Computed values

Compound	Space group	System	Theory	Enthalpy of formation [eV atom⁻¹]	lab value
AgCsSe3Zr	Cmcm	-	r²SCAN+rVV10	-1.26	-
B2SZr2	P-6m2	-	r²SCAN	-1.35	-
lithium metaplumbate	C2/c	-	HSE06	-1.42	-
Li2O5Se2	C2	-	r²SCAN	-1.35	Li2O5Se2 (phase not stated): formation enthalpy -1310.9 kJ/mol (298 K, solution calorimetry)
Cs2F4Sn	Cmcm	-	r²SCAN+rVV10	-2.79	-
LaCuCd	P-62m	-	PBEsol	-0.26	-
BaK2Ni2P2	C2/m	-	r²SCAN+rVV10	-0.57	-
CaFe2P2	I4/mmm	no spin	r²SCAN	-0.73	-
Ti3AuO	Pm-3m	-	r²SCAN	-1.42	-
AcInSe2	R-3m	-	r²SCAN	-1.54	-
Rb2AuIrBr6	Fm-3m	-	r²SCAN+rVV10	-0.89	-
BeGeO4Pb	I-4	-	r²SCAN	-1.97	-
B3HgLiO6	P21/c	-	r²SCAN	-2.17	-
cubic lithium antimonide	-	-	HSE06	-0.73	-
MgOs2Si	Fm-3m	-	PBEsol	0.00	-
GeBrF5	C2/c	-	r²SCAN+rVV10	-1.96	-